Computed values

| crystal | functional | remark | result |
|---|---|---|---|
| a-SnO₂-In₂O₃-Al₂O₃-ZnO (molar ratio 77.5:11:4.6:6.9) | r2SCAN with HSE06's shift | a learned potential made the glass | calculated Tauc gap 2.23 eV; refractive index at 633 nm 2.074 |
| a-Si₀.₅₆Ca₀.₃₂Ba₀.₁₂O₀.₆₈N₀.₅₈ | r2SCAN+rVV10 | a learned potential made the glass | density 3.365 g/cm³; Young's modulus 96.7 GPa; mean coordination of the cations 5.04; mean bond length 2.187 Å; formation energy -2.27 eV/atom |